Calculated properties

## reaction of GeCl3–OGeH3 (model compound for GeO2) with HF and the H3O⁺ ion that cleaves the Ge–O linkage in water, microsolvated by 3 additional H2O, c(preassociated etchant) = 1 mol/L, associative path
r2SCAN-D4/SMD//B3LYP-D4 results
remark: this method missed its lab check; the change with temperature is unreliable
log10 of the Eyring rate constant per bond (s⁻¹) at 80 °C and 1 M preassociated etchant: 4.2

## polar orthorhombic (Pca21) Hf0.5Zr0.5O2 with Sc on 6.25% of the cation sites and compensating vacancies on 1.56% of the O sites, (001) film at 0% biaxial strain, one quasi-random Hf15Zr15Sc2O63 cell, single domain, axis 1 the long one and 3 along the polarization as counted from fluorite
PBEsol results
remark: not checked against measurements
C11: 366 GPa
C22: 377 GPa
C33: 376 GPa
C23: 128 GPa
C13: 115 GPa
C12: 147 GPa

## CH3C(CH3)O on the (0001) surface of ruthenium
optB88-vdW//rev-vdW-DF2 results
remark: the same calculation in rev-vdW-DF2 missed its lab check
adsorption energy ΔE_ads (exothermic negative): -1.08 eV
ΔE_form with CH4, H2O and H2 gases as the energy reference: 1.73 eV

## monoclinic Ga2O3, O vacancy, charge +1, spin 1/2, on the O site with 3 Ga at a mean 1.91 Å, about Cs symmetry, nucleus: Ga with 5 O at 1.90 to 2.03 Å, 3.49 Å from the atom with the most spin, mean of 2 alike
HSE06 results
remark: this charge is never the stable one
⁶⁹Ga quadrupole coupling constant: 28.6 MHz
η_EFG: 0.37
Voronoi spin population of the atom: 0.070 electrons
site-projected net spin of s character (PAW sphere): 0.005 electrons
N_p↑ − N_p↓ in the atom's PAW sphere: 0.007 electrons
integrated d spin density inside the atomic PAW sphere: 0.005 electrons

## (2×1)-reconstructed silicon (100) surface with one fluorine atom bonded to each dimer atom, one impact of a neutral 50 eV Ar atom, incident along the normal, on a line that passes 1.31 Å from Si 2.5 Å below the top and 0.63 Å from Si 3.9 Å below the top, slab at 0 K, at the moment of the greatest force on the projectile
r2SCAN results
remark: not checked against measurements; one trajectory, not a mean
system potential energy measured from that of the unperturbed target and the free projectile: 23.48 eV

## NH2NH* → NH2N* + H* on Mo(321)
r2SCAN+rVV10//rev-vdW-DF2 results
remark: the same calculation in rev-vdW-DF2 missed its lab check
energy barrier for the surface reaction from the adsorbed initial state: 0.89 eV

## scission of surface-bound CH3CH(CH3)NC(CH3)NC(CH3)2O into surface-bound CH3CH(CH3)NC(CH3)N and CH3C(CH3)O on Cu(111)
rev-vdW-DF2 results
remark: this method missed its lab check
energy barrier for the surface reaction from the adsorbed initial state: 0.79 eV

## supported Mo_6 cluster on bare m-HfO2(-111), most stable configuration found, no reaction with the surface
PBEsol results
remark: the same calculation in r2SCAN+rVV10 missed its lab check; rests on an intact structure that is metastable against reacting with the surface
cluster binding energy per atom vs. separated adatoms on the surface (positive = bound): 3.43 eV
E_detach (one atom to an isolated adatom): 4.42 eV

## amorphous oxide with a metal composition of In:Ga:Zn = 2:1:3, In atom (bonded to 6 O; 3.88 Å from the defect) at an O vacancy holding one H (charge +1; as H on metal; the missing O was bonded to 1 In, 1 Ga and 2 Zn; nearest metals Ga at 1.8 Å, Zn at 2.0 Å, Zn at 2.4 Å, In at 2.6 Å and Zn at 3.5 Å)
HSE06 on r2SCAN geometries results
remark: such values missed their lab check, which had only other elements; a learned potential made the glass; the sign means little, as η is near 1
¹¹⁵In NQCC (C_Q): 239 MHz

## 4H-SiC, C vacancy complexed with Ti incorporated on the Si sublattice, 4H polytype, charge +1, spin 1/2, on the hexagonal site of C and the quasi-cubic site of Si, about Cs symmetry, nucleus: Ti with 3 C at 2.00 to 2.13 Å, part of the defect and with the most spin
HSE06 results
Voronoi spin population of the atom: 0.447 electrons
site-projected net spin of s character (PAW sphere): 0.006 electrons
N_p↑ − N_p↓ in the atom's PAW sphere: 0.012 electrons
integrated d spin density inside the atomic PAW sphere: 0.350 electrons

## Sn-doped InGaZnO4 (R3m, 11.1% of In sites substituted, 1.4×10²¹ cm⁻³), gallium and zinc occupying different crystal layers, neutral dopant superlattice, r2SCAN cell parameters of the undoped host, SOC excluded
r2SCAN results
remark: not checked against measurements
Fermi level referenced to the CBM in the charged, jellium-compensated undoped cell with as many conduction electrons: 1.344 eV

## Se-site vacancy in a freestanding two-dimensional InSe monolayer
r2SCAN+rVV10 + spin-orbit coupling results
remark: such values missed their lab check
trap level E_t − E_v (2+/+): -0.32 eV
trap depth E_c − E_t (2+/+): 2.37 eV
(+2/+1) charge transition level relative to the vacuum level: -6.56 eV
trap level E_t − E_v (+/0): 0.08 eV
trap depth E_c − E_t (+/0): 1.97 eV
(+1/0) charge transition level relative to the vacuum level: -6.16 eV